DFT results

amorphous Si3N4 with surface densities of 4.3 NH2 and 4.3 NH per nm², RuO4 adsorbed on a full inhibitor layer of butylamine (bound by BuNH2 → C4H11N*; 1.7 per nm²), less one molecule per cell,, 1.16 nm² cell, gas at 10 Pa by transition-state theory on rev-vdW-DF2//r2SCAN+rVV10 (remark: not checked against measurements; a better pose may have been missed; one patch of a glass that a learned potential made; the adsorbed precursor is ionized, so this holds only at about one per cell; the slab has a lower form; with estimated vibrations) -> log10 θ_mol,eq (fractional, non-reactive) at 250 °C -4.1
amorphous SiO2 with 4.1 OH/nm², MoO2Cl2 adsorbed on a full inhibitor layer of (3-aminopropyl)triethoxysilane (bound by APTES + H* → SiC7H18NO2* + C2H6O; 1.4 per nm²), less one molecule per cell,, 1.45 nm² cell, gas at 10 Pa by transition-state theory on optB88-vdW//r2SCAN+rVV10 (remark: not checked against measurements; one patch of a glass that a learned potential made; the slab has a lower form; with estimated vibrations) -> log10 θ_mol,eq (fractional, non-reactive) at 400 °C -5.1
clean Cu(111), dichlorobis(cyclopentadienyl)hafnium adsorbed on a full inhibitor layer of butanethiol (bound by BuSH → C4H9S* + ½ H2; 6.1 per nm²), 1.48 nm² cell, gas at 10 Pa by transition-state theory on rev-vdW-DF2//r2SCAN+rVV10 (remark: not checked against measurements; with estimated vibrations) -> log10 θ_mol,eq (fractional, non-reactive) at 250 °C -10.5
amorphous Al2O3 with 7.2 OH/nm², trimethylaluminium adsorbed on a full inhibitor layer of aniline (bound by aniline + OH* → C6H6N* + H2O; 4.5 per nm²), 1.11 nm² cell, gas at 10 Pa by transition-state theory on HSE06-D3(BJ)//r2SCAN+rVV10 (remark: not checked against measurements; one patch of a glass that a learned potential made; the slab has a lower form; with estimated vibrations) -> log10 θ_mol,eq (fractional, non-reactive) at 250 °C -12.1
H-passivated Si(100)-2×1 with each dimer atom bonded to one H, tricarbonyl(cycloheptatriene)molybdenum adsorbed, 1.18 nm² cell, gas at 10 Pa by transition-state theory on r2SCAN+rVV10 (remark: not checked against measurements) -> log10 θ_mol,eq (fractional, non-reactive) at 250 °C -9.3
clean Co(0001), bis(ethylcyclopentadienyl)ruthenium adsorbed on a full inhibitor layer of ethanol (bound by EtOH → C2H5O* + ½ H2; 5.4 per nm²), less one molecule per cell,, 1.47 nm² cell, gas at 10 Pa by transition-state theory on r2SCAN+rVV10 (remark: not checked against measurements; the reference layer relaxed to a lower form; with estimated vibrations) -> log10 θ_mol,eq (fractional, non-reactive) at 250 °C -9.4
clean W(110), tetrakis(ethylmethylamido)hafnium adsorbed, 1.13 nm² cell, gas at 10 Pa by transition-state theory on rev-vdW-DF2//r2SCAN+rVV10 (remark: this method missed its lab check on desorption; crowded by its periodic images) -> log10 θ_mol,eq (fractional, non-reactive) at 250 °C 0.0
amorphous MoO3 with an OH density of 4.1 nm⁻², as a model of native Mo oxide, tetraisopropoxohafnium adsorbed, 1.46 nm² cell, gas at 10 Pa by transition-state theory on rev-vdW-DF2//r2SCAN+rVV10 (remark: not checked against measurements; includes a rearrangement of the surface; one patch of a glass that a learned potential made) -> log10 θ_mol,eq (fractional, non-reactive) at 250 °C -2.5
clean (100) surface of TiN, bis(ethylbenzene)molybdenum adsorbed on a full inhibitor layer of acetic acid (bound by AcOH → C2H3O2* + ½ H2; 5.6 per nm²), less one molecule per cell,, 1.78 nm² cell, gas at 10 Pa by transition-state theory on optB88-vdW//r2SCAN+rVV10 (remark: not checked against measurements; with estimated vibrations) -> log10 θ_mol,eq (fractional, non-reactive) at 250 °C -3.0
amorphous HfO2 with 6.7 OH/nm², bis(ethylcyclopentadienyl)ruthenium adsorbed on a full inhibitor layer of 3-hexyne (bound by hexyne + H* → C6H11*; 2.5 per nm²), less one molecule per cell,, 1.19 nm² cell, gas at 10 Pa by transition-state theory on rev-vdW-DF2//r2SCAN+rVV10 (remark: not checked against measurements; crowded by its periodic images; one patch of a glass that a learned potential made; with estimated vibrations) -> log10 θ_mol,eq (fractional, non-reactive) at 250 °C -6.9
amorphous TiO2 with 4.1 OH nm⁻² after the reaction O-H* + MoO2Cl2 → O-MoO2Cl* + HCl, H2 adsorbed, 1.46 nm² cell, gas at 10 Pa by transition-state theory on r2SCAN+rVV10 (remark: not checked against measurements; one patch of a glass that a learned potential made; the precursor's own reaction is doubtful) -> log10 θ_mol,eq (fractional, non-reactive) at 250 °C -7.2
clean Ru(0001), (1,3-cyclohexadiene)(p-cymene)ruthenium adsorbed on a full inhibitor layer of (dimethylamino)trimethylsilane (bound by SiMe3(NMe2) → SiC5H14N* + ½ H2; 1.9 per nm²), less one molecule per cell,, 1.57 nm² cell, gas at 10 Pa by transition-state theory on optB88-vdW//r2SCAN+rVV10 (remark: not checked against measurements; with estimated vibrations) -> log10 θ_mol,eq (fractional, non-reactive) at 250 °C 0.0
Cu native-oxide surrogate, Cu2O(100) with 5.6 bridging OH per square nanometer, MoCl5 adsorbed on a full inhibitor layer of bis(dimethylamino)dimethylsilane (bound by SiMe2(NMe2)2 + H* → SiC4H12N* + C2H7N; 1.4 per nm²), 1.43 nm² cell, gas at 10 Pa by transition-state theory on HSE06-D3(BJ)//r2SCAN+rVV10 (remark: not checked against measurements; its electronic state is in doubt; with estimated vibrations) -> log10 θ_mol,eq (fractional, non-reactive) at 400 °C 0.0
amorphous Ta2O5 with 4.7 OH per nm², HfCl4 adsorbed on a full inhibitor layer of butanethiol (bound by BuSH + OH* → C4H9S* + H2O; 3.1 per nm²), 1.27 nm² cell, gas at 10 Pa by transition-state theory on r2SCAN+rVV10 (remark: not checked against measurements; one patch of a glass that a learned potential made; the slab has a lower form; with estimated vibrations) -> log10 θ_mol,eq (fractional, non-reactive) at 250 °C 0.0
clean Mo(110), MoF6 adsorbed, 1.12 nm² cell, gas at 10 Pa by transition-state theory on rev-vdW-DF2//r2SCAN+rVV10 (remark: this method missed its lab check on desorption) -> log10 θ_mol,eq (fractional, non-reactive) at 250 °C 0.0
disordered RuO2 layer on Ru(0001), with 3.8 OH per nm² (a model of ruthenium's native oxide), HfCl4 adsorbed on a full inhibitor layer of bis(dimethylamino)dimethylsilane (bound by SiMe2(NMe2)2 + H* → SiC4H12N* + C2H7N; 1.9 per nm²), less one molecule per cell,, 1.57 nm² cell, gas at 10 Pa by transition-state theory on optB88-vdW//r2SCAN+rVV10 (remark: not checked against measurements; its electronic state is in doubt; one patch of a glass that a learned potential made; with estimated vibrations) -> log10 θ_mol,eq (fractional, non-reactive) at 250 °C 0.0